Simulation summary

Within binary-encounter-Bethe (BEB) theory on G0W0 levels//ωB97X-D3(BJ), gaseous Ni(dmamp)2 (name: bis(1-dimethylamino-2-methyl-2-propoxo)nickel) (remark: not checked against measurements) is found to have a total electron-impact ionization cross section at 50 eV of 45.0 Å², a total electron-impact ionization cross section at 70 eV of 48.3 Å², a total electron-impact ionization cross section at 100 eV of 47.8 Å², a total electron-impact ionization cross section at 200 eV of 39.2 Å², a total electron-impact ionization cross section at 500 eV of 23.8 Å² and a total electron-impact ionization cross section at 1000 eV of 14.7 Å².
Within PBEsol on HSE06 geometries, the point defect Sr(Ga) in monoclinic gallium oxide (charge +1, spin 1, on the Ga site with 6 O at a mean 2.00 Å, about Cs symmetry, nucleus: Ga with 4 O at 1.81 to 1.89 Å, 1.89 Å from the atom with the most spin, mean of 2 alike) (remark: a lower, rearranged state exists) is found to have a C_Q(⁶⁹Ga) of 19.4 MHz and an atomic spin population (Voronoi partitioning) of -0.001 electrons.